1. CrHfN₂ (P4/mmm): DFT (PBE) electronic density of states near the Fermi level (within about 0.2 eV) 0.353 states/eV per atom, ⟨vF⟩ 5.677 10⁵ m/s, near-EF spin polarization 26.98 %, highest spin magnetic moment among all atomic sites 2.498 μ_B
2. TaSi2C2Sn (P3m1): DFT-LDA electronic density of states near the Fermi level (within about 0.2 eV) 0.532 states/eV per atom
3. SnNbS₄, sheet: DFT (PBE) electronic density of states near the Fermi level (within about 0.2 eV) 0.476 states/eV per atom
4. HgCa₂H₆ (I4/mmm): DFT-LDA electronic density of states near the Fermi level (within about 0.2 eV) 0.071 states/eV per atom
5. RhAl (Pm-3m), on the lattice of RhIn: vdW-DF-C09 electronic density of states near the Fermi level (within about 0.2 eV) 0.438 states/eV per atom
6. Nb₃Hf (P6̄m2): DFT-LDA electronic density of states near the Fermi level (within about 0.2 eV) 1.313 states/eV per atom, ⟨vF⟩ 3.891 10⁵ m/s
7. ReMoS₃Te (P3m1): DFT-LDA electronic density of states near the Fermi level (within about 0.2 eV) 0.354 states/eV per atom
8. Zr2CN (R-3m), on the lattice of Ti2CN: DFT-LDA electronic density of states near the Fermi level (within about 0.2 eV) 0.216 states/eV per atom, ⟨vF⟩ 9.059 10⁵ m/s
9. InBPAs (P3m1): DFT-LDA electronic density of states near the Fermi level (within about 0.2 eV) 0.086 states/eV per atom
10. Ag₆YEr (R3̄m): DFT (PBEsol) electronic density of states near the Fermi level (within about 0.2 eV) 1.108 states/eV per atom, near-EF spin polarization -59.26 %, highest spin magnetic moment among all atomic sites 2.485 μ_B
11. CoFe₄ (R3̄m), -1.2% (0001) biaxial strain: DFT (PBEsol) (remark: doubtful) electronic density of states near the Fermi level (within about 0.2 eV) 1.603 states/eV per atom, E_strain 6.848 meV per atom, half-trace of the in-plane stress tensor (compression negative) -9.432 GPa
12. Ge₄Si₃C₃ (R3m), P = 1.5 GPa: GFN1-xTB (tight binding) electronic density of states near the Fermi level (within about 0.2 eV) 0.399 states/eV per atom
13. CuCa₂O₂Cl₂ (I4/mmm), +2% (001) biaxial strain: DFT (PBE) electronic density of states near the Fermi level (within about 0.2 eV) 0.136 states/eV per atom
14. LiPtInGa (F-43m): DFT (PBE) electronic density of states near the Fermi level (within about 0.2 eV) 0.237 states/eV per atom, ⟨vF⟩ 10.74 10⁵ m/s
15. NbO (Pm-3m): DFT (PBE) electronic density of states near the Fermi level (within about 0.2 eV) 0.382 states/eV per atom, Hill-averaged shear modulus GH 150.8 GPa, isotropic Young's modulus in the Voigt–Reuss–Hill (VRH) scheme 375.0 GPa, second-order elastic constant C11 533.1 GPa, second-order elastic constant C12 99.39 GPa, second-order elastic constant C44 117.8 GPa
16. ordered In₀.₇₅Ga₀.₂₅ (Cmmm), P = 3 GPa: DFT (PBE) electronic density of states near the Fermi level (within about 0.2 eV) 0.440 states/eV per atom
17. VMoS₂Se₂ (P6̄m2), +1.5% (0001) biaxial strain: PBE+D3(BJ) electronic density of states near the Fermi level (within about 0.2 eV) 0.403 states/eV per atom, near-EF spin polarization -54.11 %, highest spin magnetic moment among all atomic sites 0.659 μ_B, E_strain 5.267 meV per atom, half-trace of the in-plane stress tensor (compression negative) 3.233 GPa
18. L12-ordered Au₃Ag, +0.5% (001) biaxial strain: PBE+SOC electronic density of states near the Fermi level (within about 0.2 eV) 0.279 states/eV per atom, ⟨vF⟩ 9.296 10⁵ m/s, E_strain 0.335 meV per atom, half-trace of the in-plane stress tensor (compression negative) 0.527 GPa
19. fcc Mg: DFT (r2SCAN) electronic density of states near the Fermi level (within about 0.2 eV) 0.441 states/eV per atom, ⟨vF⟩ 11.31 10⁵ m/s, Hill-averaged shear modulus GH 15.81 GPa, isotropic Young's modulus in the Voigt–Reuss–Hill (VRH) scheme 41.88 GPa, second-order elastic constant C11 47.65 GPa, second-order elastic constant C12 35.77 GPa; vs measured: Mg (P63/mmc): shear modulus = 17 GPa (298 K, annealed); Mg (hcp, P63/mmc): Young's modulus = 44.1 GPa
20. Ag2CoAl (P3m1), at 2.5 GPa: DFT (r2SCAN) electronic density of states near the Fermi level (within about 0.2 eV) 0.354 states/eV per atom, near-EF spin polarization -12.28 %, highest spin magnetic moment among all atomic sites 1.627 μ_B
21. NbTa₃C₂N₂ (P3m1), under uniaxial strain of +1% in the [0001] direction: DFT (PBE) electronic density of states near the Fermi level (within about 0.2 eV) 0.591 states/eV per atom, E_strain 1.009 meV per atom, uniaxial stress (+ tensile, − compressive) 2.286 GPa
22. C15 Laves phase V₂Ta, under uniaxial strain of -0.8% in the [111] direction: DFT (PBEsol) electronic density of states near the Fermi level (within about 0.2 eV) 1.285 states/eV per atom, E_strain 0.216 meV per atom, uniaxial stress (+ tensile, − compressive) -0.785 GPa
23. BaSrRu2O6 (Amm2), +1.5% shear strain between [001] and [010]: AM05 electronic density of states near the Fermi level (within about 0.2 eV) 0.598 states/eV per atom
24. BaSrNbZrO6 (Pmmm): optB88-vdW electronic density of states near the Fermi level (within about 0.2 eV) 0.251 states/eV per atom